DFT results

vdW-DF-cx gives Ti2TaNbCu8 (C2/m) a density of states within about 0.4 eV of the Fermi level of 0.463 states/eV per atom. DFT (LDA) predicts that intermetallic Ca₅Ag (P4/mmm) has a density of states within about 0.4 eV of the Fermi level of 1.026 states/eV per atom. rSCAN gives indium gallium antimonide (InGa₃Sb₂) (P3̄m1) a density of states within about 0.4 eV of the Fermi level of 0.364 states/eV per atom. DFT-r2SCAN gives intermetallic MoIr₃ (Pm3̄m) a density of states within about 0.4 eV of the Fermi level of 0.782 states/eV per atom, a shear modulus (Hill average) of 225.3 GPa, a Young's modulus (Hill average) of 559.8 GPa, an elastic constant C11 of 602.0 GPa, an elastic constant C12 of 241.8 GPa and an elastic constant C44 of 261.8 GPa. optPBE-vdW predicts that intermetallic Sr₄Sc₄In₃Ga (I4mm) (+1% [110] uniaxial strain) has a density of states within about 0.4 eV of the Fermi level of 0.799 states/eV per atom, an energy relative to the unstrained cell of 0.145 meV/atom and a uniaxial stress, positive in tension of 0.407 GPa. optB88-vdW gives intermetallic La₈AgAuAl₂ (I4/mmm) a density of states within about 0.4 eV of the Fermi level of 1.106 states/eV per atom. DFT-r2SCAN predicts that intermetallic Fe₂CoPt₆Ni₃ (C2/m) has a density of states within about 0.4 eV of the Fermi level of 0.649 states/eV per atom, a spin polarisation near the Fermi level of -54.50 %, a largest spin moment on one atom of 3.473 μB and an energy of mixing from FePt2Ni and CoPt2Ni in the P4/mmm structure of -1.058 meV/atom. DFT-HSE06 gives BaCaP2As2 (P-1) a density of states within about 0.4 eV of the Fermi level of 0.098 states/eV per atom.